Calculated properties

Q: What does r²SCAN give for vanadium tantalum niobium carbide (V2TaNbC4) (space group P4/mmm, #123)?
A: The formation energy is -0.59 eV/atom.

Task: estimate the r²SCAN result for strontium digallide (space group P6/mmm, #191).
Answer: formation energy -0.60 eV/atom

Q: What does PET-OMat-S (machine-learned potential) give for niobium ruthenium nitride (NbRuN) (space group P4/nmm, #129)?
A: The elastic constant C44 is 131.7 GPa, the Poisson's ratio (Hill average) is 0.269, the longitudinal speed of sound in a polycrystal is 7.094 km/s, the transverse speed of sound in a polycrystal is 3.986 km/s and the elastic Debye temperature is 572.5 K.

Q: What does GGA-PBEsol give for NiAs-type SnCu (space group P63/mmc, #194)?
A: The phonon-limited resistivity at 300 K is 5.5 μΩ cm.

Task: estimate the WC result for rock-salt BaSe (space group Fm-3m) (at 1.5 GPa).
Answer: mean electron effective mass 0.38 m_e

Q: What does GFN1-xTB (tight binding) give for w-BN (space group P63mc) (+1.6% biaxial strain in the (11-20) plane, other dimensions held)?
A: The hole mass (harmonic mean over directions) is 0.987 m_e, the energy relative to the unstrained cell is 9.526 meV/atom and the mean in-plane stress, positive in tension is 15.63 GPa.

Q: What does r²SCAN give for Hg2ZnS3 (space group P3m1)?
A: The mean electron effective mass is 0.06 m_e.

Q: What does GGA-PBEsol give for TaRuCN (space group P3m1, #156)?
A: The density of states within about 0.2 eV of the Fermi level is 0.614 states/eV per atom, the mean Fermi velocity is 3.104 10⁵ m/s, the shear modulus (Hill average) is 113.7 GPa, the Young's modulus (Hill average) is 298.6 GPa, the elastic constant C11 is 418.0 GPa and the elastic constant C12 is 151.5 GPa.